First-principles data

compound  symmetry  case  theory  remark  result
alpha-quartz SiO2  P3221  C–F defect pair (C_O–F_i), charge 0, spin 1/2, about C1 symmetry, nucleus: O with 2 Si at 1.61 Å, 2.77 Å from the atom with the most spin  DD-PBE0 on HSE06 geometries  -  ¹⁷O hyperfine coupling (Axx + Ayy + Azz)/3 -6.68 MHz; anisotropic part b of the ¹⁷O hyperfine interaction (A∥ = a_iso + 2b) -2.55 MHz; CQ(¹⁷O) -4.93 MHz; Voronoi spin population of the atom 0.016 electrons
Ag3BO3  R32  r2SCAN structure  r²SCAN + spin-orbit coupling + Boltzmann transport with a constant mean free path  not checked against measurements; the lattice has imaginary phonons at 295 K in one or more functionals  orbital MR (B ⊥ I, Bλ = 100 T nm, three-axis average) 0.60 %; orbital MR (B ⊥ I, Bλ = 1000 T nm, three-axis average) 35 %; longitudinal orbital magnetoresistance Δρ/ρ at Bℓ = 100 T nm, averaged over three axes 0.12 %; longitudinal orbital magnetoresistance Δρ/ρ at Bℓ = 1000 T nm, averaged over three axes 4.9 %
aqueous conversion of [Co(C3H4N2)(OH)(H2O)4]²⁺ (octahedral, singlet, ligand bound by 1 ring N, protonated at ring N) to [Co(C3H3N2)(H2O)5]²⁺ (octahedral, quintet, ligand bound by 1 ring N)  -  balanced by liquid water; ligand, in any protonation state: pyrazole  r²SCAN-D4/SMD//B3LYP-D4 with no outer waters  not checked against measurements  standard ΔG at 25 °C 65.8 kJ mol⁻¹
diamond cubic Si  Fd-3m  Y on Si's site, charge +1, atom: Y with 8 Si at 2.69 to 3.34 Å, part of the defect  PBEsol ΔSCF on r²SCAN geometries  such values missed their lab check, which had only other elements; one k-point can split like atoms by about 0.3 eV; less sure, as charge may have moved towards the hole  Y 3d core-level shift with respect to Y_Si in the -1 charge state 0.48 eV